First-principles data

r2SCAN+rVV10 run on lone Zn ad-atom on Al(100) finished: distance to the closest Al atom at the energetically most favorable site = 2.49 Å, adatom z coordinate at its ground-state site, with the clean surface's topmost atom at z = 0 = 1.22 Å, adatom local spin magnetic moment, magnitude, by Hirshfeld analysis at the energetically most favourable site = 0.00 μB